First-principles data

When InGa3AsSb3 (Cm) is calculated with PET-MAD-S 1.6 (machine-learned potential), the volume is 23.6 Å3/atom.

When Ag8Ge (C2/m) is calculated with HSE12s (remark: doubtful), the electronic DOS in a window of about ±0.4 eV centered on the Fermi energy is 0.218 states/eV per atom.